η-Mn3N2 [I4/mmm], transition: Néel; r2SCAN linear response; paramagnetic Curie temperature θ_p from linear-response theory: -1040 K; width of the magnon spectrum calculated by linear response: 308 meV; magnon velocity from linear response: 57.5 km s⁻¹; vs measured: Curie-Weiss temperature = -1070 K
NaV2O5 [Pmmn]; r2SCAN linear response; paramagnetic Curie temperature θ_p from linear-response theory: 199 K; mean-field Néel temperature T_N from linear-response theory: 284 K
Co4Mn2NbGe [No. 123], transition: Curie; PBE linear response; paramagnetic Curie temperature θ_p from linear-response theory: 801 K; width of the magnon spectrum calculated by linear response: 679 meV; spin stiffness D from linear-response theory: 444 meV Å²
CsReCl4 [C2/c], transition: Néel; r2SCAN linear response; paramagnetic Curie temperature θ_p from linear-response theory: -427 K; width of the magnon spectrum calculated by linear response: 59 meV; magnon velocity from linear response: 33.4 km s⁻¹
Fe4HfLu [No. 216], transition: Curie; PBE linear response; paramagnetic Curie temperature θ_p from linear-response theory: 1156 K; width of the magnon spectrum calculated by linear response: 541 meV; spin stiffness D from linear-response theory: 550 meV Å²
TiTeCl2 [No. 12]; r2SCAN linear response; paramagnetic Curie temperature θ_p from linear-response theory: 74 K
KFeS2 [C2/c], transition: Néel; r2SCAN linear response; paramagnetic Curie temperature θ_p from linear-response theory: -2307 K; width of the magnon spectrum calculated by linear response: 237 meV; magnon velocity from linear response: 97.9 km s⁻¹
MnLiAs [No. 129]; r2SCAN linear response; paramagnetic Curie temperature θ_p from linear-response theory: -3119 K
PbOs2O6 [P-31m], transition: Néel; r2SCAN linear response; paramagnetic Curie temperature θ_p from linear-response theory: -1048 K; width of the magnon spectrum calculated by linear response: 216 meV; magnon velocity from linear response: 77.5 km s⁻¹
K4MnO3I2 [C2/m], transition: Néel; r2SCAN linear response; paramagnetic Curie temperature θ_p from linear-response theory: -541 K; width of the magnon spectrum calculated by linear response: 118 meV; magnon velocity from linear response: 42.9 km s⁻¹
LiFeSe2 [I-42d], transition: Néel; r2SCAN linear response; paramagnetic Curie temperature θ_p from linear-response theory: -1195 K; width of the magnon spectrum calculated by linear response: 162 meV; magnon velocity from linear response: 66.0 km s⁻¹
double perovskite OsCrSr2O6 [No. 148], transition: Curie; r2SCAN linear response; paramagnetic Curie temperature θ_p from linear-response theory: -879 K; width of the magnon spectrum calculated by linear response: 167 meV
BaMn2N2 [I4/mmm], transition: Néel; PBE+U linear response; paramagnetic Curie temperature θ_p from linear-response theory: -3259 K; width of the magnon spectrum calculated by linear response: 231 meV; magnon velocity from linear response: 59.2 km s⁻¹
Fe8As [No. 148], transition: Curie; r2SCAN linear response; paramagnetic Curie temperature θ_p from linear-response theory: 2150 K; width of the magnon spectrum calculated by linear response: 915 meV; spin stiffness D from linear-response theory: 376 meV Å²
MoGaLa2O6 [No. 14], transition: Néel; r2SCAN linear response; paramagnetic Curie temperature θ_p from linear-response theory: -653 K; width of the magnon spectrum calculated by linear response: 139 meV; magnon velocity from linear response: 59.4 km s⁻¹
Fe7Ni [Im-3m], transition: Curie; PBE linear response; paramagnetic Curie temperature θ_p from linear-response theory: 1230 K; width of the magnon spectrum calculated by linear response: 569 meV
CoCsO2 [No. 122], transition: Néel; r2SCAN linear response; paramagnetic Curie temperature θ_p from linear-response theory: -694 K; width of the magnon spectrum calculated by linear response: 131 meV; magnon velocity from linear response: 46.0 km s⁻¹
Ru2SrO6 [No. 162], transition: Néel; r2SCAN linear response; paramagnetic Curie temperature θ_p from linear-response theory: -894 K; width of the magnon spectrum calculated by linear response: 170 meV; magnon velocity from linear response: 60.6 km s⁻¹
MoWCl6 [No. 5], transition: Curie; r2SCAN linear response; paramagnetic Curie temperature θ_p from linear-response theory: -459 K; width of the magnon spectrum calculated by linear response: 90 meV
NiPtO2 [R-3m], transition: Curie; r2SCAN linear response; paramagnetic Curie temperature θ_p from linear-response theory: 496 K; width of the magnon spectrum calculated by linear response: 346 meV; spin stiffness D from linear-response theory: 709 meV Å²
SnMn2Ca2Ge [No. 99], transition: Néel; r2SCAN linear response; paramagnetic Curie temperature θ_p from linear-response theory: -1690 K
Fe7P [No. 229], transition: Curie; PBE linear response; paramagnetic Curie temperature θ_p from linear-response theory: 985 K
FeMnCsTe3 [No. 44]; r2SCAN linear response; paramagnetic Curie temperature θ_p from linear-response theory: -1547 K
NiTcO3 [P-31c], transition: Néel; r2SCAN linear response; paramagnetic Curie temperature θ_p from linear-response theory: -1011 K; width of the magnon spectrum calculated by linear response: 354 meV; magnon velocity from linear response: 59.7 km s⁻¹